Calculated properties

1. intermetallic FeReAu2Ga4 (Pmm2), superlattice with a 1 + 1 repeat: DFT (PBEsol) mean nearest-neighbour (NN) distance of iron for a coordination number of 12 2.676 Å
2. intermetallic CoNiFeCu (Pmm2), superlattice with a 1 + 1 repeat: DFT (PBEsol) mean nearest-neighbour (NN) distance of iron for a coordination number of 12 2.481 Å
3. intermetallic Fe3Co3Pt2 (Pmm2), superlattice with a 1 + 1 repeat: DFT (PBEsol) mean nearest-neighbour (NN) distance of iron for a coordination number of 12 2.566 Å